Computed values

transition-state theory with Eckart tunneling on PW6B95-D3(BJ)//ωB97X-D3(BJ) run on gas-phase reaction RuO4 + Si(CH3)(OSiH3)3 → RuO3(OSi(OSiH3)3)(CH3), second reactant: a molecular model of a methyl; surface modeled: a low-k organosilicate (remark: not checked against measurements; spin-contaminated) finished: log10 of the rate constant in cm³ molecule⁻¹ s⁻¹ (100 °C, high-pressure limit) = -46.9, log10 of the rate constant in cm³ molecule⁻¹ s⁻¹ (200 °C, high-pressure limit) = -40.1, log10 of the rate constant in cm³ molecule⁻¹ s⁻¹ (300 °C, high-pressure limit) = -35.7, log10 of the rate constant in cm³ molecule⁻¹ s⁻¹ (400 °C, high-pressure limit) = -32.5
r²SCAN on HSE06 geometries run on alpha-Al2O3 [#167], complex of N incorporated on the O sublattice and an Al monovacancy, charge -1, spin 1/2, about C1 symmetry, nucleus: O with 3 Al at 1.76 to 1.83 Å, 2.76 Å from the atom with the most spin finished: quadrupole coupling eQVzz/h of ¹⁷O = 2.92 MHz, net spin on the atom (in its Voronoi cell) = 0.014 electrons
r2SCAN meta-GGA run on amorphous InZnO_x (In/Zn = 1/3), O atom (bonded to 4 Zn at 1.92 to 2.01 Å), pristine structure from quench run 1 (remark: such values missed their lab check; a learned potential made the glass) finished: quadrupole coupling C_Q of ¹⁷O = 1.59 MHz, field-gradient asymmetry η = 0.62
PBEsol on r²SCAN geometries run on isolated Ga atom dissolved in bond-switching-generated amorphous SiO2 of standard density, charge q = +1, average of all cells (remark: not checked against measurements; the glass is a bond-switching model) finished: barrier to migrate 10 Å from its lowest site = 0.55 eV